Calculated properties

formula  symmetry  functional  remark  bulk over shear modulus  longitudinal sound speed [km/s]  transverse sound speed [km/s]  mean sound speed [km/s]  Debye temperature [K]  minimum lattice thermal conductivity [W/(m K)]
Ba4Sb4Ti  No. 137  r2SCAN+rVV10  -  2.11  3.34  1.80  2.01  175  0.33
InMgY3  No. 63  r2SCAN  metallic, and in good metals electrons carry most of the heat  1.67  4.40  2.54  2.82  276  0.57
AgO2Rb5S  No. 123  r2SCAN+rVV10  -  2.53  3.34  1.70  1.90  180  0.38
HfIr2Pt  P4/mmm  r2SCAN  metallic, and in good metals electrons carry most of the heat  1.67  5.04  2.90  3.22  385  0.97
CoCu2O2Se2Sr2  No. 139  r2SCAN  -  2.21  4.69  2.49  2.78  325  0.83
KS2Sm  No. 166  r2SCAN+rVV10  -  1.55  4.72  2.78  3.08  307  0.64
C14H20N6O8S2Zn  No. 2  r2SCAN+rVV10  -  2.53  4.06  2.07  2.31  323  1.0
Sr3YCoO6  R-3c  r2SCAN+U  -  1.66  6.29  3.64  4.04  503  1.3
CuMg30MnO32  No. 123  r2SCAN+U  -  1.38  9.33  5.67  6.26  885  2.6
La2Pt6Si  No. 164  r2SCAN  metallic, and in good metals electrons carry most of the heat  3.22  3.92  1.84  2.07  232  0.60
GaNO2Zn2  No. 36  r2SCAN  -  2.65  6.42  3.22  3.61  473  1.4
Ba2Ge2IrRh  No. 115  r2SCAN+rVV10  metallic, and in good metals electrons carry most of the heat  1.53  2.98  1.76  1.95  191  0.39
Ge3Ru3Sc2Zr  No. 38  r2SCAN  metallic, and in good metals electrons carry most of the heat  1.86  6.04  3.38  3.76  442  1.1
Rh6In2Sn3B2  P-62m  r2SCAN  metallic, and in good metals electrons carry most of the heat  2.10  5.20  2.80  3.13  368  0.94
Ba3O9Ti2V  No. 12  r2SCAN+U  -  1.40  7.04  4.26  4.71  601  1.6
Ag2BaGeSe4  No. 23  r2SCAN+rVV10  -  2.53  3.27  1.66  1.87  187  0.41
AgCa8Zn2  No. 12  r2SCAN  -  2.17  3.86  2.06  2.30  216  0.44
RhIrGe4  C2/c  r2SCAN  metallic, and in good metals electrons carry most of the heat  7.20  4.29  1.47  1.67  193  0.61
Ir6Mn2Rh  No. 12  r2SCAN  metallic, and in good metals electrons carry most of the heat  1.67  5.23  3.02  3.35  414  1.1
Mn6Nb7  No. 166  r2SCAN  metallic, and in good metals electrons carry most of the heat  1.84  5.37  3.02  3.36  399  1.0
CuInZrS3  P21/m  r2SCAN  -  1.76  3.95  2.25  2.50  265  0.60
AgAl2Cr  No. 123  r2SCAN  metallic, and in good metals electrons carry most of the heat  1.76  5.84  3.32  3.69  445  1.1
GaGeNi  No. 166  r2SCAN  metallic, and in good metals electrons carry most of the heat  2.91  4.82  2.34  2.63  319  0.88
BaFGe  No. 166  r2SCAN  -  1.80  4.16  2.35  2.61  270  0.59
ordered Hf0.5Zr1.5Zn  No. 123  r2SCAN  metallic, and in good metals electrons carry most of the heat  2.67  4.44  2.22  2.49  273  0.67
CuGa2Mg8  No. 12  r2SCAN  metallic, and in good metals electrons carry most of the heat  2.17  5.10  2.72  3.04  335  0.80
C10H9ClO2  No. 2  r2SCAN+rVV10  -  2.50  3.82  1.95  2.19  305  0.95
Cr4Se8Sn  No. 166  r2SCAN  metallic, and in good metals electrons carry most of the heat  1.66  3.79  2.19  2.43  254  0.56
BeCdTe2  No. 33  r2SCAN+rVV10  -  2.12  3.83  2.06  2.30  226  0.48
CaGa4Rh  No. 51  r2SCAN  metallic, and in good metals electrons carry most of the heat  1.73  4.78  2.73  3.04  344  0.83
Ga2Mg5Rh4  No. 2  r2SCAN  metallic, and in good metals electrons carry most of the heat  2.46  5.13  2.64  2.95  348  0.91
AlNi2Ti2  No. 127  r2SCAN  metallic, and in good metals electrons carry most of the heat  2.14  6.77  3.63  4.06  504  1.4